| crystal | space group | case | theory | remark | result |
|---|---|---|---|---|---|
| Hf2PdAl3 | P63/mmc | neutral Pd-on-Al antisite, 36-atom cell, from the pure elements | PET-OMat-S (machine-learned potential) | - | defect formation energy -0.65 eV |
| tetragonal SiS₂ | - | zinc on the silicon site, on 1 of 8 sublattice sites | rSCAN | doubtful: it includes the strain energy of another functional's geometry | substitution energy 3.05 eV |
| hexagonal BaMgAu | P6̄m2 | lanthanum on the barium site, on 1 of 8 sublattice sites | r2SCAN+SOC | doubtful | substitution energy 0.06 eV |
| orthorhombic TaNb₂B₄ | Immm | - | DFT (r2SCAN) | - | lattice constant a 3.140 Å; lattice constant b 3.296 Å; lattice constant c 14.08 Å; density 9.347 g/cm³; mean distance to the nearest neighbour 2.067 Å; mean distance from Ta to its 12 nearest neighbours 2.460 Å |
| Au2Cu3Al2 | - | (001) film, about 13 Å thick (on the ordered crystal's own axes), with Si for the outermost Al | hybrid DFT (HSE06) | - | computed band gap 0.00 eV |
| CsNaCd2Sb2 | P-3m1 | As substituting for Sb, 1 in 8 | r2SCAN+SOC | - | density of states within about 0.4 eV of the Fermi level 0.045 states/eV per atom |
| monoclinic Zr₃Au₂Zn₄ | C2/m | (001) facet, film thickness 21.0 Å | DFT (r2SCAN) | - | mean distance to the nearest neighbour 2.686 Å; distance between the film's outermost nuclei 19.46 Å; shortest distance between two atoms 2.536 Å |
| orthorhombic MgAg₂TeSe₄ | Imma | - | DFT (r2SCAN) | - | density of states within about 0.4 eV of the Fermi level 0.273 states/eV per atom |
| Ba2SnTe3 | P-3m1 | (11-20) surface, 9.5 Å film | hybrid DFT (HSE06) | - | mean distance to the nearest neighbour 3.168 Å; distance between the film's outermost nuclei 7.379 Å; shortest distance between two atoms 2.937 Å |
| Sc3Sb2S | P-3m1 | neutral S vacancy, 24-atom cell | DFT-PBEsol | - | density of states within about 0.4 eV of the Fermi level 0.426 states/eV per atom |
| rhombohedral NaScBi₂O₆ | R3 | tellurium on the bismuth site (site 1 of 2), 12.5% Te doping | DFT (r2SCAN) | - | lattice constant a 5.593 Å; lattice constant c 15.53 Å; mean distance from the doped site to its 6 nearest neighbours 1.955 Å; change in volume per atom -0.103 % |
| SrAu3 | R-3m | (11-20) surface, 4.7 Å film | vdW-DF3-opt1 | - | work function 4.90 eV |
| orthorhombic Fr₄Zn₂Cd₂Sb₃As | Imm2 | - | hybrid DFT (HSE06) | - | volume 39.2 Å³ per atom |
| Sc5IrIn4 | P4/mmm | (110) surface, 6.7 Å film | DFT-PBEsol | - | surface energy 1.23 J/m² |
| tetragonal ordered Hf₁.₅Ti₀.₅Pd | P4mm | neutral palladium vacancy (13-fold site), pure-element reservoirs, 24-atom supercell | DFT (r2SCAN) | - | defect formation energy 2.62 eV |
| CaMgYZn | P4mm | (110) surface, 10.1 Å film | DFT (r2SCAN) | - | surface energy 0.83 J/m² |
| orthorhombic Co₃Ga₂Ge | Cmmm | neutral cobalt vacancy (next to 6 Co, 4 Ga and 4 Ge), pure-element reservoirs, 24-atom supercell | DFT-PBEsol | - | defect formation energy 0.30 eV |
| tetragonal ordered IrGa₀.₂Al₀.₈ | P4/mmm | neutral gallium-on-aluminum antisite (site 2 of 2), 40-atom simulation cell | DFT (r2SCAN) | - | mean outward shift of the defect site's first shell of neighbours 0.006 Å; largest shift of a host atom 0.013 Å |
| tetragonal Ba₃SiO₅ | I4/mcm | silver on the silicon site, on 1 of 4 sublattice sites | WC | - | net spin moment of the cell 1 μB; largest spin moment on one atom 0.209 μB |
| Pt5Ni | - | (010) film, about 12 Å thick | vdW-DF2 | - | net moment 0.22 μB per atom |
| tetragonal Y₂Ni₃InGe₄ | P4̄m2 | - | DFT (r2SCAN) | - | volume 17.1 Å³ per atom |
| tetragonal W₂Ru₆Si₃Ge | I4mm | - | PET-OMat-S (machine-learned potential) | - | transverse speed of sound in a polycrystal 3.160 km/s; elastic Debye temperature 440.8 K |
| SrRu2Ge2 | I4/mmm | - | DFT-PBEsol | - | volume 18.8 Å³ per atom |
| monoclinic CaBiS₂Br | C2/m | (110) facet, film thickness 7.7 Å | DFT (r2SCAN) | - | electron affinity 3.81 eV |